Calculated properties

1. boron nitride (F-43m), nitrogen self-interstitial (N_i), charge +1, spin 1, about D2d symmetry, nucleus: B with 4 N at 1.49 to 1.57 Å, 1.49 Å from the atom with the most spin, mean of 4 alike: r2SCAN on HSE06 geometries (remark: in a test radical the isotropic part was over 25% off the all-electron value) ¹¹B Fermi contact term A_iso 8.82 MHz, ¹¹B anisotropic hyperfine constant b (A∥ = a + 2b) 4.35 MHz